Calculated properties

Calculations on a (112̄0)-oriented surface of MoW₄Nb (#156) (slab thickness = 9.0 Å) with MS-B86bl yield a calculated band gap of 0.0 eV. Calculations on Fe substituting for Mn in beta-MnO2 (P42/mnm) (1 in 8) with rMS-RPBEl yield a density of states within about 0.4 eV of the Fermi level of 0.085 states/eV per atom, a spin polarisation near the Fermi level of 28.28 %, a net spin moment of the cell of 0.998 μB and a largest spin moment on one atom of 2.659 μB. With DFT-r2SCAN, we obtain for a (101)-oriented surface of Pd₄WV (#123) (slab thickness = 10.6 Å) (remark: doubtful) a mean distance to the nearest neighbour of 2.623 Å, a distance between the film's outermost nuclei of 9.832 Å and a shortest distance between two atoms of 2.548 Å. Calculations on a neutral Cu-on-In antisite in Cu2In (Cmcm) (36-atom cell) with DFT-HSE06 yield a density of states within about 0.4 eV of the Fermi level of 0.228 states/eV per atom. Calculations on a (100)-oriented surface of Ti₃CN₂ (#129) (slab thickness = 7.5 Å) with DFT-PBEsol yield a density of states within about 0.2 eV of the Fermi level of 0.415 states/eV per atom. With DFT-r2SCAN, we obtain for bismuth incorporated on the tellurium sublattice (BiTe) in AlCuSTe (#9) (site fraction 1/8) a net spin moment of the cell of 1 μB and a largest spin moment on one atom of 0.202 μB. With DFT-HSE06, we obtain for a neutral lead self-interstitial (Pbᵢ) in Pb₇S₅Se₂ (#2) (periodic cell with 28 atoms) (remark: doubtful) a calculated widest gap near the Fermi level of 0.347 eV. Calculations on W₅Ta₃ (#155) with MS-B86bl yield a volume of 17 Å³/atom. Calculations on Mg substituting for Bi (5-fold site) in UBi2 (P4/nmm) (25% Mg) with DFT-PBEsol (remark: not the ground state) yield a lattice constant a of 4.495 Å, a lattice constant c of 8.486 Å, a mean distance from the doped site to its 5 nearest neighbours of 3.217 Å and a change in volume per atom of 0.244 %. With DFT-r2SCAN, we obtain for a neutral Se vacancy (site 1 of 2) in MgPb3S2Se2 (Pmm2) (32-atom cell) a mean outward shift of the defect site's first shell of neighbours of -0.042 Å and a largest shift of a host atom of 0.315 Å. Calculations on a neutral I-on-Br antisite (5-fold site) in Rb2MoBr5I (I4mm) (36-atom cell) with r²SCAN+rVV10 yield a density of states within about 0.4 eV of the Fermi level of 0.386 states/eV per atom, a spin polarisation near the Fermi level of 96.46 %, a net spin moment of the cell of 8 μB and a largest spin moment on one atom of 1.722 μB. Calculations on a neutral vacant carbon site (Va_C) (next to 1 Nb and 5 Ta) in V₂NbTa₃C₆ (#99) (periodic cell with 48 atoms) with DFT-PBEsol yield a density of states within about 0.4 eV of the Fermi level of 0.454 states/eV per atom.